Within DFT-r2SCAN, an O vacancy near the interface of monoclinic HfO2(001) on amorphous SiO2 (0.7 Å into the monoclinic HfO2 from interface 1) (remark: one site in one model; a metastable level in HSE06; the defect moves or rebonds away from this site; the same calculation in HSE06 missed its lab check) is found to have a trap energy above the monoclinic HfO2 valence band, +2/+1 transition of 4.03 eV.